Simulation summary

With HSE06, we obtain for Y2Sc4AlGaN8 (space group Cmmm, #65) (remark: doubtful: it includes the strain energy of another functional's geometry) a mixing energy relative to YSc2AlN4 and YSc2GaN4 in the I4/mmm structure of -2.798 meV/atom.